Calculated properties

Within DFT (PBEsol), ThRh2Si2 (I4/mmm) (+1.2% biaxial strain in the (100) plane) is found to have an average volume per atom of 16.9 A^3/atom.
V3TaNb2C6 (#174) (+2.4% shear strain between [11-20] and [1-100]) was studied in DFT (PBEsol), where its calculated bandgap equals 0.00 eV.
alpha-AlH3 (-0.75% biaxial strain in the (10-10) plane) was studied in revPBE, where its ΔE vs. the undeformed cell equals 0.879 meV per atom and its average in-plane stress (tensile positive) equals -0.758 GPa.
La2TiCoS6 (#225) was studied in SevenNet-l3i5 (machine-learned potential), where its average volume per atom equals 19.8 A^3/atom.
ordered W0.6Mo0.4N (#38) (+1.6% biaxial strain in the (100) plane) was studied in DFT (PBEsol), where its average volume per atom equals 10.2 A^3/atom.
CaPt2Al9 (#191) (+2% biaxial strain in the (0001) plane) was studied in DFT (PBE), where its calculated bandgap equals 0.00 eV.
Mn3Ni3AsP2 (#174) (+2.4% biaxial strain in the (0001) plane) was studied in DFT (PBE), where its magnetic moment per atom equals 0.80 Bohr magnetons per atom.
Ti2HfMoC4 (#12) was studied in rSCAN (remark: doubtful: it includes the strain energy of another functional's geometry), where its ΔHf equals -0.83 eV atom⁻¹.